* CsGaI4 [P42/nmc]: rev-vdW-DF2 V/N 50 A^3/atom